First-principles data

NiRhSnY [No. 216] by r²SCAN => magnitude of the Ni spin magnetic moment with spin-orbit coupling 0.29 μB
Fe2O4Pa [No. 12] by r2SCAN+U => magnitude of the Fe spin magnetic moment with spin-orbit coupling 3.14 μB, total spin mag. moment incl. SO coupling 7.01 μB per formula unit